Computed values

* BHN(C(CH3)(NCH3))(CH3) adsorbed on Ru(10-11): rev-vdW-DF2 (remark: some starts fell apart, so it may be short-lived) maximum N–C bond distance in the adsorbate 1.48 Å, length of the C–C bond in the adsorbed state 1.51 Å